Crystal; Space group; System; Theory; Remark; Result
ordered Hf0.5Zr0.5O2; P-1, No. 2; Cr on the Zr site, atomically ordered alloy; r²SCAN; -; "Bader charge on Cr for defect charge state q = +2 2.28 e; Bader charge on Cr for defect charge state q = +1 2.18 e; Bader charge on Cr for defect charge state q = 0 2.06 e; Bader charge on Cr for defect charge state q = -1 1.88 e; Bader charge on Cr for defect charge state q = -2 1.48 e"
zinc-blende GeSi; F-43m; Cr on Ge's site; r²SCAN; -; "Bader charge on Cr for defect charge state q = 0 0.64 e; Bader charge on Cr for defect charge state q = -1 0.62 e"
Si2ON2; Cmc21; Cr on Si's site; r²SCAN; -; Bader charge on Cr for defect charge state q = -4 1.18 e
m-ZrO2; -; Cr in an interstitial position; r²SCAN; this charge state isn't settled; Bader charge on Cr for defect charge state q = -1 0.89 e
ferroelectric LiNbO3; -; Cr in an interstitial position; r²SCAN; -; Bader charge on Cr for defect charge state q = +2 1.66 e
alpha-SnO; P4/nmm, No. 129; Cr in an interstitial position; r²SCAN+rVV10; this charge state isn't settled; Bader charge on Cr for defect charge state q = 0 1.36 e
alpha-Ga2O3; R-3c, No. 167; Cr on the Ga site; r²SCAN; -; "Bader charge on Cr for defect charge state q = +3 2.28 e; Bader charge on Cr for defect charge state q = +2 2.20 e; Bader charge on Cr for defect charge state q = +1 2.09 e; Bader charge on Cr for defect charge state q = 0 1.86 e"
trigonal Te; -; Cr in an interstitial position; r²SCAN+rVV10; -; "Bader charge on Cr for defect charge state q = +2 0.91 e; Bader charge on Cr for defect charge state q = +1 0.85 e; Bader charge on Cr for defect charge state q = 0 0.83 e"